With HSE06 ΔSCF on r2SCAN geometries, we obtain for an arsenic–indium divacancy (Va_{As}–Va_{In}) in CuAu-I ordered InGaAs2 in P-4m2 (In and Ga in alternate (001) planes (the real alloy is mostly random), charge 0, atom: As with 2 Ga at 2.44 to 2.46 Å and 1 In at 2.60 Å, 2.2 Å from the defect) (remark: such values missed their lab check; one k-point can split like atoms by about 0.3 eV) a core-level As 3d binding-energy shift (relative to the perfect crystal) of -0.63 eV.

With HSE06 ΔSCF on r2SCAN geometries, we obtain for a Sb-for-Ga substitution in zinc-blende gallium monoarsenide (charge 0, atom: As with 3 Ga at 2.47 Å and 1 Sb at 2.69 Å, 2.7 Å from the defect) (remark: such values missed their lab check; one k-point can split like atoms by about 0.3 eV) a core-level As 3d binding-energy shift (relative to the perfect crystal) of 0.14 eV.

Calculations on an As atom (bonded to 1 Al at 2.44 Å, 1 As at 2.49 Å, 1 Ga at 2.59 Å and 1 In at 2.70 Å; 4.8 Å from the defect's centre; 1.1 Å into the In0.5Ga0.5As from the interface) at a regular As-As bond with added H (charge +1; 1.4 Å into the In0.5Ga0.5As from the interface) in a stack of Al2O3 on As-terminated In0.5Ga0.5As(001) with HSE06 ΔSCF (remark: atoms' shifts narrowly missed their lab check; one small model of the interface; the alloy is an ordered stand-in) yield a core-level As 3d binding-energy shift (relative to the mean line inside the In0.5Ga0.5As without the defect) of 0.51 eV.

Calculations on the As-Mg pair (As_{Si}–Mg_{Si}) in α-quartz silicon(IV) oxide in P3221 (charge -1, atom: As with 4 O at 1.62 to 1.71 Å, part of the defect) with r2SCAN ΔSCF (remark: such values missed their lab check) yield a core-level As 3d binding-energy shift (relative to As on Si's site at charge +1) of -2.41 eV, an initial-state part of the As 3d shift (relative to As on Si's site at charge +1) of -2.48 eV and a final-state (screening) part of the As 3d shift (relative to As on Si's site at charge +1) of 0.07 eV.